{"compound": "BaCu2Se2 (101) grown on CaIn2P2 (0001), coincidence cell 2", "method": "r²SCAN+rVV10 with HSE06 band edges", "valence band offset of BaCu2Se2 with respect to CaIn2P2 [eV]": -0.722, "conduction band offset of BaCu2Se2 with respect to CaIn2P2 [eV]": -0.174}
{"compound": "GaP (110) grown on ThO2 (110), coincidence cell 4", "method": "r²SCAN+rVV10 with HSE06 band edges", "valence band offset of GaP with respect to ThO2 [eV]": 2.06, "conduction band offset of GaP with respect to ThO2 [eV]": -1.76}
{"compound": "InI (010) grown on Si (100), coincidence cell 2", "method": "r²SCAN+rVV10 with HSE06 band edges", "valence band offset of InI with respect to Si [eV]": -0.470, "conduction band offset of InI with respect to Si [eV]": -0.169}
{"compound": "BaTe3 (101) grown on rhombohedral Al2O3 (0001)", "method": "r²SCAN+rVV10 with HSE06 band edges", "valence band offset of BaTe3 with respect to Al2O3 [eV]": 2.16, "conduction band offset of BaTe3 with respect to Al2O3 [eV]": -4.65}